Simulation summary

crystal  symmetry  system  method  remark  computed largest gap near EF [eV]  computed HOMO-LUMO energy gap ΔEHL [eV]  net spin magnetic moment per cell [Bohr magnetons]  highest spin magnetic moment among all atomic sites [Bohr magnetons]
Au1 Br1 Ca2 O2  No. 166  neutral H interstitial, 24-atom cell  HSE06 hybrid DFT  doubtful: a missing or small moment may come from starting with too little spin, or none  1.641  0.000  0.000  0.000